Calculations on an In atom (bonded to 5 O; to 6 O without the defect; 2.61 Å from the defect) at an O vacancy (charge 0; the missing O was bonded to 2 In and 2 Zn; nearest metals Zn at 2.1 Å, Zn at 2.2 Å, In at 2.3 Å, In at 2.6 Å and Zn at 3.3 Å) in In-Zn-O in the amorphous phase (In:Zn at. ratio 1:2) with HSE06 on r²SCAN geometries (remark: such values missed their lab check, which had only other elements; a learned potential made the glass) yield a quadrupole coupling C_Q of ¹¹⁵In of 232 MHz.
With HSE06 on r²SCAN geometries, we obtain for a Ga atom (bonded to 4 O; 3.23 Å from the defect) at interstitial H (charge +1; as a hydroxyl; nearest metals Ga at 2.5 Å, Ga at 2.5 Å, In at 2.8 Å, In at 2.8 Å and Ga at 3.2 Å) in amorphous InGaZnO4 (remark: such values missed their lab check; a learned potential made the glass; includes a lasting rearrangement of the glass) a quadrupole coupling C_Q of ⁷¹Ga of -33.4 MHz.